Simulation summary

β-Si3N4(0001) terminated with 6.0 NH2 and 6.0 NH groups per nm², reaction N-GaMe2* + N2H4 → N-GaMe(NHNH2)* + CH4 (co-reactant's ligand exchange; following N-H* + GaMe3 → N-GaMe2* + CH4; the grafted Ga is bonded to one N and one NH2 of the surface), lateral cell size 1.50 nm² by transition-state theory on r2SCAN+rVV10 (remark: this method missed its lab check on barriers) → log10(kf/s⁻¹) at 100 °C starting from the adsorbed pre-reaction complex -5.2, log10(kf/s⁻¹) at 200 °C starting from the adsorbed pre-reaction complex -1.3, log10(kf/s⁻¹) at 300 °C starting from the adsorbed pre-reaction complex 1.2, log10(kf/s⁻¹) at 400 °C starting from the adsorbed pre-reaction complex 3.0
cubic Cd1 Mg3 Te4 (space group No. 215), molybdenum substitutional on magnesium (Mo(Mg)), alloy with an ordered atomic arrangement by HSE06 → ZPL position for electron capture by a center of charge +1 1.53 eV, reorganization energy for electron capture by the q = +1 defect 0.37 eV, average phonon energy for electron capture in charge state +1 20 meV, S (Huang–Rhys, lower bound) for e⁻ capture at q = +1 18.8, classical barrier for nonradiative electron capture in the +1 charge state 0.91 eV, PL band maximum ħω_max for radiative capture of a CBM electron in charge state +1 1.16 eV
amorphous In-Ga-Zn oxide (In:Ga:Zn = 4:2:3), In atom (bonded to 5 O; 3.05 Å from the defect) at an O vacancy holding one H (charge -1; as H on metal; the missing O was bonded to 1 In, 1 Ga and 2 Zn; nearest metals Zn at 1.6 Å, Ga at 1.7 Å, Zn at 2.0 Å, In at 2.6 Å and Zn at 3.2 Å) by r2SCAN (remark: not checked against measurements; a learned potential made the glass; it may ionize in a larger cell; metals trap two of the electrons, and in HSE06 such forms are almost never as stable as charge +1; without the cell's charged background, about 0.2 eV higher per unit of positive charge; with the core hole its sign may differ) → initial-state indium 1s core-electron binding energy minus its mean value in the film without defects 0.00 eV, change in the atom's initial-state In 1s binding energy on introducing the defect 0.05 eV
TiO2(101) (anatase, clean surface), surface O atom (bonded to 2 Ti, and to In of the adsorbate; level with the adsorbate-free surface's top heavy atom) beside intact adsorbed InMe3, θ = 0.86 nm⁻² by HSE06 ΔSCF on r2SCAN+rVV10 geometries (remark: its lab check passed, but had no case like this) → O 1s BE (vs. E_vac of the adsorbate-free surface, one-point calibration to experiment) 535.70 eV, O 1s core-level shift with respect to the substrate line 0.06 eV
amorphous In-Ga oxide (In:Ga = 1:5), Ga atom (bonded to 4 O; 3.92 Å from the defect) at an O vacancy holding one H (charge +1; as H on metal; the missing O was bonded to 3 Ga; nearest metals Ga at 1.9 Å, Ga at 2.2 Å, Ga at 2.5 Å, Ga at 3.4 Å and Ga at 3.4 Å) by HSE06 on r2SCAN geometries (remark: such values missed their lab check; a learned potential made the glass; includes a lasting rearrangement of the glass) → NQCC C_Q for Ga-71 -23.3 MHz
TiN (space group Fm-3m), (335) surface, unreconstructed, vicinal to Ti-ended (111), lowest-energy edge termination in PBEsol at midway chemical potentials, whose least coordinated atom is N with 3 neighbours, with 1.3 more N atoms per period than the crystal and its terraces would have by LDA on rescaled PBEsol geometries (remark: not checked against measurements) → γ_surf (chemical potentials midway between the pure elements' limits) 3.75 J/m²
monoclinic hafnium(IV) oxide (space group No. 14), tin-lithium pair (Sn(Hf)–Li(i)), charge -1, atom: Li with 4 O at 1.83 to 1.98 Å, 4 Hf at 2.49 to 2.84 Å and 1 Sn at 2.65 Å, part of the defect by PBEsol ΔSCF on r2SCAN geometries (remark: such values missed their lab check, which had only other elements) → Li 1s binding energy minus that of lithium substituting for hafnium in charge state -3 0.36 eV
non-crystalline SiO2 with free OH at an areal density of 1.4 nm⁻², etch step (*O)3Si(OH) + H2O(g) + H2O(g) → (*O)2Si(OH)2 + *OH + H2O(g) (H2O breaking the Si-O back bond, with a second H2O as the proton's relay), reacting Si initially has O nearest neighbors at 1.62, 1.64, 1.64 and 1.66 Å and loses its bond to the one at 1.66 Å, 1.45 nm² cell by transition-state theory on HSE06-D3(BJ)//r2SCAN+rVV10 with a ωB97M-V cluster correction (remark: r2SCAN+rVV10 missed its lab check on barriers; a higher saddle may lie on the way; one patch of a glass that a learned potential made; one site of one small amorphous model; the barrier may be largely the molecule's release from another site; the surface is metastable, as it has a lower form) → log₁₀[k(25 °C)/s⁻¹] for reaction from the adsorbed complex -12.3, log₁₀[k(250 °C)/s⁻¹] for reaction from the adsorbed complex -1.4, log₁₀[k(600 °C)/s⁻¹] for reaction from the adsorbed complex 4.5